Task: estimate the PBE+D3(BJ) result for a (100)-oriented HgZn₂Se₃ surface (space group Imm2, No. 44) (6.1 Å thick layer).
Answer: ionization potential 5.5 eV

Q: What does GGA-PBEsol give for a (010)-oriented InAl₃As₄ surface (space group Cm, No. 8) (6.1 Å thick layer)?
A: The ionization potential is 5.3 eV.

Task: estimate the AM05 result for a sheet of GaS (under +1.2% of biaxial strain in its plane).
Answer: ionization potential 5.9 eV

Q: What does LDA give for the (010) surface of thenardite (disodium sulfate) (9.5 Å thick layer)?
A: The ionization potential is 6.9 eV.

Task: estimate the r²SCAN result for a (112̄0)-oriented MgZnO₂ surface (space group R3̄m, No. 166) (4.5 Å thick layer).
Answer: ionization potential 4.5 eV

Q: What does PBE+D3(BJ) give for a (100)-oriented Ga₂AlAs₂Sb surface (space group I4̄m2, No. 119) (6.3 Å thick layer)?
A: The ionization potential is 4.8 eV.

Q: What does GGA-PBE give for a (100)-oriented GaAl₄P₅ surface (space group I4̄, No. 82) (13.0 Å thick layer)?
A: The ionization potential is 5.5 eV.

Q: What does HSE06@PBE give for a sheet of Janus SnSSe (layer count 1) (remark: doubtful)?
A: The ionization potential is 6.8 eV.